Simulation summary

Q: What does ωB97M-V/SMD//B3LYP-D4 with no outer waters give for aqueous-phase [Hg(C2HO4)(H2O)5]+ (octahedral, singlet, ligand bound by 1 carboxyl O, protonated at carboxyl O; ligand, in any protonation state: oxalate)?
A: The Wiberg bond order of the Hg–O(carboxyl) bond is 0.16, the lowest Wiberg index between mercury and an aqua ligand is 0.10 and the highest WBI among the Hg–H2O bonds is 0.13.